Crystal	Symmetry	Case	Theory	Remark	Result
Mn2Cl2BrI	Cm	neutral Br-on-I antisite, 24-atom cell	r2SCAN	-	computed widest DOS gap near the Fermi level EF 2.220 eV; computed HOMO-LUMO gap 2.220 eV
RaSr₃S₄	Cmmm	neutral Sr-site vacancy (V(Sr)) (site 1 of 2), 32 atoms per supercell	r2SCAN0	-	computed widest DOS gap near the Fermi level EF 2.932 eV; computed HOMO-LUMO gap 0.612 eV; total spin moment per cell 2 μ_B; maximum spin magnetic moment on a single atom 0.415 μ_B
ordered Hg₀.₂₅Zn₀.₇₅S₀.₅Se₀.₅	P3m1	neutral S self-interstitial (Sᵢ), 48 atoms per supercell	HSE06	-	computed widest DOS gap near the Fermi level EF 0.957 eV; computed HOMO-LUMO gap 0.957 eV
ordered Sc₂Cd₀.₅Zn₀.₅O₄	F4̄3m	neutral O-site vacancy (V(O)) (next to 3 Sc and 1 Zn), 28 atoms per supercell	HSE06	-	computed widest DOS gap near the Fermi level EF 2.907 eV; computed HOMO-LUMO gap 2.907 eV
YSc₂N₃	Pmmn	Sc-site Al (Al(Sc)) (site 1 of 2), 1 of 8 replaced	HSE12s	-	computed widest DOS gap near the Fermi level EF 1.179 eV; computed HOMO-LUMO gap 1.179 eV
MnCrAlO₄ spinel	Imma	neutral Cr-on-Al antisite (Cr(Al)), 28 atoms per supercell	HSE06	-	computed widest DOS gap near the Fermi level EF 3.769 eV; computed HOMO-LUMO gap 3.769 eV; total spin moment per cell 5 μ_B; maximum spin magnetic moment on a single atom 4.211 μ_B
ordered Mg₀.₂₅Cd₀.₂₅Zn₀.₅Se	Pmm2	Mg-site Be (Be(Mg)), 1 of 4 replaced	DD-r2SCANH	-	computed widest DOS gap near the Fermi level EF 2.828 eV; computed HOMO-LUMO gap 2.828 eV
SnGe4Si	Cm	neutral Sn-on-Ge antisite (site 8 of 8), 36-atom cell	r2SCANh	-	computed widest DOS gap near the Fermi level EF 0.764 eV; computed HOMO-LUMO gap 0.764 eV
Be2HgZnS4	Cm	-	r2SCANh	-	computed widest DOS gap near the Fermi level EF 2.831 eV; computed HOMO-LUMO gap 2.831 eV
CsC₂O₂	C2/m	C-site B (B(C)), 1 of 16 replaced	HSE06	doubtful: it relaxed to a cell whose proportions differ from the given one's by over 8%	computed widest DOS gap near the Fermi level EF 2.653 eV; computed HOMO-LUMO gap 1.459 eV; total spin moment per cell 1 μ_B; maximum spin magnetic moment on a single atom 0.109 μ_B
ordered Sn₀.₁₈₇₅Si₀.₃₁₂₅Ge₀.₅	Pm	Si-site B (B(Si)) (site 3 of 5), 1 of 10 replaced	HSE06	-	computed widest DOS gap near the Fermi level EF 0.324 eV; computed HOMO-LUMO gap 0.000 eV
BaAg₂GeSeTe₃	P1	-	PBEsol	-	computed widest DOS gap near the Fermi level EF 0.264 eV; computed HOMO-LUMO gap 0.184 eV